Ba2LaBiO6 (C2/m), -3% strain applied along the [010] axis
functional: DFT (PBEsol)
lowest optical phonon at the zone centre (negative if imaginary): 48.30 cm⁻¹

V8Ir (I4/mmm)
functional: DFT (PBEsol)
lowest optical phonon at the zone centre (negative if imaginary): 131.9 cm⁻¹

Zn2SiO4 (I-42m)
functional: AM05+U
lowest optical phonon at the zone centre (negative if imaginary): 154.2 cm⁻¹
mean electronic relative permittivity: 3.052
long-wavelength refractive index (mean over directions): 1.747
birefringence (extraordinary less ordinary index): 0.009
experimental value: Zn2SiO4 (R-3): refractive index 1.72; Zn2SiO4 (willemite, R-3): size of the birefringence 0.03 (at 589 nm)

wurtzite beryllium sulfide, biaxially strained by -1.5% in the (11-20) plane
functional: DFT (r2SCAN)
lowest optical phonon at the zone centre (negative if imaginary): 163.2 cm⁻¹